We ran optB88-vdW//rev-vdW-DF2 on the reaction MoP(PF3)3* → Mo(PF3)3* + P* on Mo/N-terminated β-Mo2N(001) (remark: the same calculation in rev-vdW-DF2 missed its lab check; the program warned about an electronic state; no saddle was found on the path) and found that its barrier along the proposed path, relative to the adsorbed reactant is 0.18 eV.
When a Ge dangling bond (backed by two Si and one Ge) with added NH2 near the interface of SiO2 on relaxed Si0.5Ge0.5(001) (0.9 Å into the Si0.5Ge0.5 from interface 1) is calculated with HSE (remark: one site in one model; the site was built around H, so may be tight; a lower structure may be missing; not checked against measurements), the energy of the passivation reaction with N2 and H2 molecules as atom reservoirs, Fermi level at the mid-gap of Si0.5Ge0.5, exothermic < 0 is -1.46 eV and the passivation energy ΔE_pass with NH3 as precursor and 1/2 H2 as by-product (negative = exothermic), E_F at midgap of Si0.5Ge0.5 is -0.35 eV.
We ran LAK ΔSCF on r2SCAN geometries on an In atom (with a share of the trapped electrons; neighbours O at 2.18, 2.20, 2.27 and 2.33 Å; nearest metal Ga at 2.60 Å; 2.45 Å from the defect) at interstitial H (charge -1; as a hydroxyl; nearest metals In at 2.4 Å, Ga at 2.6 Å, In at 2.8 Å, Ga at 3.1 Å and Ga at 3.3 Å) in amorphous In-Ga-O with In:Ga = 1:1 (remark: not checked against measurements; a learned potential made the glass; metals trap two of the electrons, and in HSE06 such forms are almost never as stable as charge +1; without the cell's charged background, about 0.2 eV higher per unit of positive charge) and found that its ΔBE(In 3d) relative to the In mean in the defect-free film is -0.15 eV.
When the surface step SiFN(CH3)2* → N(CH3)2* + SiF* on molybdenum/silicon-terminated tetragonal MoSi2(110) is calculated with rev-vdW-DF2 (remark: not checked against measurements), the ΔE_rxn (species adsorbed separately) is 0.43 eV.
We ran r2SCAN ΔSCF on r2SCAN+rVV10 geometries on an F atom (bonded to Hf of the surface) of reacted SF4 (split into F3S (on Hf and O) and F (on Hf)) on clean monoclinic HfO2(-111) slab (coverage 0.76 per nm²) (remark: not checked against measurements; other products may be lower) and found that its core-level F 1s binding-energy shift relative to F bonded to S in gaseous SF4, a mean over 4 such atoms is -4.60 eV, its initial-state F 1s core-level shift vs. F bonded to S in gas-phase SF4, averaged over 4 such atoms is -2.84 eV and its final-state part of the F 1s XPS binding-energy shift relative to F bonded to S in isolated SF4, mean over 4 such atoms is -1.76 eV.
When C absorbed interstitially just under the Al-terminated Al3Ti(110) surface (1.4 C atoms/nm², most stable site 2.15 to 5 Å deep) is calculated with RPBE on rescaled rev-vdW-DF2 geometries (remark: the same calculation in rev-vdW-DF2 missed its lab check on pure metals), the carbon absorption energy from CH4 gas with release of 2 H2 to the gas phase (positive = endothermic) is 1.86 eV and the energy relative to the C adatom is -0.68 eV.
When the first transition state in the aqueous oxidation of the Si-Si bond of SiF2-Si on an edge of a ten-atom cage cut from silicon and capped with H, as on a (100) face (a cluster model of silicon) by H2O2 with F⁻ (3 further explicit waters, etchant at 1 mol/L, its parts already together, multistep oxidation; at this point: Si-F forms) is calculated with B3LYP-D4/C-PCM, the interatomic distance r(Si-Si) for the bond to the departing group is 2.343 Å, the unsigned wavenumber of the imaginary mode is 103 1/cm, the Si···F distance for the bond being formed is 2.398 Å and the attack angle relative to the bond to the leaving group is 82 degrees.
When the point defect Os_Nb in Al3Nb (space group I4/mmm) is calculated with r²SCAN (remark: not checked against measurements), the dissolution energy of Os with elemental bulk Os and Nb as reference states is 1.36 eV.
When a 3-atom Ti cluster on clean beta-phase Si3N4(0001) (lowest form found, including any reaction with the surface) is calculated with GGA-PBEsol (remark: the same calculation in r2SCAN+rVV10 missed its lab check; may include a change of the surface itself; it reacts with the surface, and a lower structure may well be missing; the surface is metastable, as it has a lower form), the cluster binding energy per atom vs. separated adatoms on the surface (positive = bound) is -0.35 eV, the formation energy per atom with respect to bulk metal is -1.86 eV and the average binding energy per atom of the supported cluster, free-atom reference (positive = bound) is 7.68 eV.
We ran HSE06+D3(BJ) on a Se vacancy decorated with N near the amorphous Al2O3/monolayer WSe2 interface (1.6 Å into the monolayer WSe2 from interface 1) (remark: one site in one model) and found that its net spin moment, q = 0 is 1 μB, its shortest bond length of the N atom, to W, charge state 0 is 1.994 Å, its IAO atomic charge of N for the defect in charge state 0 is -0.67 e and its Hirshfeld spin population of the most spin-polarized atom, N, charge state 0 is 0.24 μB.
When a lone Co adatom on the Mn-alloyed Mo(110) surface, with Mn in 25% of top-layer sites is calculated with RPBE (remark: the same calculation in r2SCAN+rVV10 missed its lab check on metal adatoms; the added element's arrangement is assumed), the E_ad, free-atom reference (negative for exothermic adsorption) is -3.874 eV.
We ran DD-PBE0 on HSE06 geometries on a Fe_i-Au_Si pair in diamond cubic Si (charge 0, spin 3/2, about Cs symmetry, nucleus: Fe with 9 Si at 2.40 to 2.91 Å and 1 Au at 2.56 Å, part of the defect and with the most spin) (remark: transition-metal guests' couplings missed their lab check; the orbital term is left out, and may be large) and found that its isotropic ⁵⁷Fe hyperfine coupling constant A_iso is -4.02 MHz and its axial component T of the ⁵⁷Fe hyperfine tensor (A∥ = a_iso + 2T) is 1.60 MHz.